DFT results

Crystal	Space group	System	Functional	Remark	Activation energy of diffusion at a fixed vacancy concentration [eV]
Pd2Si	P-62m	Pt migration by the vacancy mechanism, on Pd's site, paired with a vacancy of Pd	RPBE on r2SCAN geometries	the same calculation in r2SCAN missed its lab check	0.88
TaN	P-6m2	vacancy-mediated migration of lanthanum, substitutional on the Ta site, paired with V_Ta	r2SCAN	this method missed its lab check; may not be converged with the cell's size; a structure wasn't relaxed in its final electronic state	2.41
OsAl	Pm-3m	vacancy-mediated migration of ruthenium, substitutional on the Al site, paired with V_Al	RPBE on r2SCAN geometries	the same calculation in r2SCAN missed its lab check; an upper bound	3.42
NbSi2	P6222	vacancy-mediated migration of yttrium, substitutional on the Nb site, paired with V_Nb	PBEsol on r2SCAN geometries	the same calculation in r2SCAN missed its lab check; an upper bound	4.56
Ni2Al3	P-3m1	vacancy-mediated migration of antimony, substitutional on the Al site, paired with V_Al	r2SCAN	this method missed its lab check; an upper bound	0.65
TaSi2	P6222	vacancy-mediated migration of palladium, substitutional on the Ta site, paired with V_Ta	RPBE on r2SCAN geometries	the same calculation in r2SCAN missed its lab check; an upper bound	4.97
Mo3Si	Pm-3n	vacancy-mediated migration of vanadium, substitutional on the Mo site, paired with V_Mo	RPBE on r2SCAN geometries	the same calculation in r2SCAN missed its lab check	2.80
MoP	P-6m2	vacancy-mediated migration of beryllium, substitutional on the Mo site, paired with V_Mo	optB86b-vdW on r2SCAN geometries	the same calculation in r2SCAN missed its lab check; a structure wasn't relaxed in its final electronic state; an upper bound	3.58